DFT results

Zr8Pd3Ag (space group P4/mmm); r²SCAN; heat of formation: -0.39 eV/atom
CaCu3O(PO4)3 (space group P21/m); r²SCAN; Bader volume averaged over Ca sites: 12.2 Å^3; Bader volume averaged over Cu sites: 8.5 Å^3; Bader volume averaged over P sites: 2.8 Å^3; Bader volume averaged over O sites: 13.8 Å^3
VPd4Al (space group P4/mmm); r²SCAN; modulus of rigidity: 64.4 GPa; E: 171 GPa; Poisson's coefficient ν: 0.33; D_calc: 9.62 g/cm^3; bulk modulus (K): 169 GPa; Ranganathan–Ostoja-Starzewski anisotropy index: 0.76
Rh4IrPt5 (space group P-1); r²SCAN; Bader volume averaged over Rh sites: 13.4 Å^3; Bader volume averaged over Ir sites: 15.0 Å^3; Bader volume averaged over Pt sites: 15.4 Å^3
NaAg(CO3)2 (space group R-3); r²SCAN; distance to the convex hull: 29 meV per atom; cohesive energy E_c: 4.83 eV/atom; D_calc: 3.70 g/cm^3
Zn4InAs3 (space group R-3m); r²SCAN; heat of formation: -0.14 eV/atom
Ba4SbOTe (space group Cmcm); r²SCAN+rVV10; absorption cross section per unit volume of a small sphere in water from 400 to 700 nm: 9.1 μm²/μm³; absorption cross section per unit volume of a small sphere in water from 700 to 1350 nm: 9.3 μm²/μm³
FrAuPaTe3 (space group Cmcm); r²SCAN+rVV10; minimum Au–Te interatomic distance: 2.75 Å; minimum Pa–Te interatomic distance: 3.08 Å; minimum Fr–Te interatomic distance: 3.86 Å
Au2AsTe (space group Cm); r²SCAN+rVV10; L* (CIELAB colour): 72; CIE a*: -1; b*: -1; chroma C*: 1
BiGa2BO6 (space group C2/c); HSE06; theoretical bandgap energy: 4.36 eV
Y2TiRh4P3 (space group P-4m2); r²SCAN; 4d-projected electron count per Y site in the occupied bands: 2.1; mean energy of the filled yttrium 4d states measured from the Fermi level: -2.92 eV; 3d-projected electron count per Ti site in the occupied bands: 2.9; mean energy of the filled titanium 3d states measured from the Fermi level: -2.39 eV; 4d-projected electron count per Rh site in the occupied bands: 8.3; mean energy of the filled rhodium 4d states measured from the Fermi level: -3.35 eV
Ba2Rh3PdSn4 (space group P-4m2); r²SCAN; absorption cross section per unit volume of a small sphere in water from 400 to 700 nm: 30 μm²/μm³; absorption cross section per unit volume of a small sphere in water from 700 to 1350 nm: 6.5 μm²/μm³
La2MnPt4Ga3 (space group P-4m2); r²SCAN; mean Bader charge on lanthanum atoms: 1.65 e; mean Bader charge on manganese atoms: 0.76 e; mean Bader charge on platinum atoms: -1.29 e; mean Bader charge on gallium atoms: 0.38 e
moctezumite (PbUTe2O8); r²SCAN+rVV10; mean Bader charge on lead atoms: 1.50 e; mean Bader charge on uranium atoms: 3.06 e; mean Bader charge on tellurium atoms: 2.43 e; mean Bader charge on oxygen atoms: -1.18 e
Pt3Si (space group P21/m); r²SCAN; K_0: 212 GPa
Pd5Au2Bi (space group I4/mmm); r²SCAN; K_0: 155 GPa